First-principles data

According to one-shot HSE06 on r²SCAN+rVV10 orbitals and geometries, a free-standing (110) film of 2 cation layers cut from tetragonal (P42/nmc) Hf0.5Zr0.5O2 (indexed on a 3.6 × 3.6 × 5.2 Å cell, Hf and Zr in alternate planes, in-plane lattice relaxed, with areas as cut, bare) (remark: not checked against measurements; the film left that phase as it relaxed, and what it became depends on the search; the k-mesh can miss a band edge) has an ionisation energy I (mean of top and bottom faces) of 9.44 eV, a mean electron affinity of the two faces of 2.85 eV and a calculated band-gap energy (counting any surface states) of 6.58 eV.

According to r²SCAN+rVV10, a free-standing (-101) film of 8 cation layers cut from monoclinic (P21/c) HfO2 (with 5 H2O taken up on each face per 35 Å² cell) (remark: not checked against measurements; some molecules are loosely bound and turn easily; sensitive to the arrangement of H; the k-mesh can miss a band edge) has an ionisation energy I (mean of top and bottom faces) of 5.97 eV and a mean electron affinity of the two faces of 1.33 eV.